DFT results

[DD-PBE0 on HSE06 geometries] hexagonal La2O3 in P-3m1, Y on La's site next to a vacancy of O, charge +1, spin 1/2, on the O site with 6 La at a mean 2.73 Å, about Cs symmetry, nucleus: La with 7 O at 2.35 to 2.78 Å, 6.14 Å from the atom with the most spin, mean of 2 alike (remark: the isotropic part lacks core polarization): isotropic hyperfine constant a_iso of ¹³⁹La = 12.2 MHz, anisotropic HF constant b of ¹³⁹La (defined by A∥ = a + 2b) = 0.20 MHz
[DD-PBE0 on HSE06 geometries] monoclinic HfO₂ in P2₁/c, No. 14, pair made of a La atom occupying a Hf lattice site and a F atom occupying an O lattice site, charge -1, spin 1/2, on the O site with 3 Hf at a mean 2.08 Å, about C1 symmetry, nucleus: La with 6 O at 2.22 to 2.43 Å and 1 F at 2.34 Å, part of the defect, 4.23 Å from the atom with the most spin (remark: hardly checked against measurements for such a metal; this charge is never the stable one; the isotropic part lacks core polarization): isotropic hyperfine constant a_iso of ¹³⁹La = -0.39 MHz, anisotropic HF constant b of ¹³⁹La (defined by A∥ = a + 2b) = 0.15 MHz
[PBEsol on HSE06 geometries] zircon-type HfSiO₄, pair made of a P atom occupying a Si lattice site and a La atom occupying a Hf lattice site, charge +1, spin 1/2, about C2v symmetry, nucleus: La with 8 O at 2.29 to 2.49 Å, part of the defect, 2.43 Å from the atom with the most spin (remark: not a gapped ground state in this method; the isotropic part lacks core polarization): isotropic hyperfine constant a_iso of ¹³⁹La = -20.7 MHz, anisotropic HF constant b of ¹³⁹La (defined by A∥ = a + 2b) = 51.8 MHz